Simulation summary

CdGa2SnAs4 (space group I-42m) by GW (G0W0 from HSE06) => calculated minimum direct band gap 0.77 eV, renormalisation factor Z at the valence-band maximum 0.76, quasiparticle weight at the conduction band minimum 0.78, bandgap calculated with spin–orbit coupling (SOC) 0.67 eV, calculated lowest direct bandgap including spin-orbit interaction 0.67 eV
C10H12Br2CuN4O2 (space group P-1) by r2SCAN+rVV10 => calculated minimum direct band gap 1.22 eV
MgRhF6 (space group P312, #149) by HSE06 hybrid DFT => calculated minimum direct band gap 2.29 eV
Ba2As2Te5 (space group P21) by HSE06 hybrid DFT => calculated minimum direct band gap 0.71 eV, bandgap calculated with spin–orbit coupling (SOC) 0.65 eV, calculated lowest direct bandgap including spin-orbit interaction 0.65 eV
Na2Al2SnS6 (space group C2/m, #12) by r2SCAN meta-GGA => calculated minimum direct band gap 2.31 eV, bandgap calculated with spin–orbit coupling (SOC) 2.13 eV
CdZnO2 (space group P21, #4) by HSE06 hybrid DFT => calculated minimum direct band gap 1.40 eV, bandgap calculated with spin–orbit coupling (SOC) 1.39 eV
Ag2Cr2SiS6 (space group C2/m, #12) by r2SCAN meta-GGA => calculated minimum direct band gap 1.81 eV
Ba2CaSi2O6 (space group R-3m, #166) by HSE06 hybrid DFT => calculated minimum direct band gap 5.18 eV, bandgap calculated with spin–orbit coupling (SOC) 4.53 eV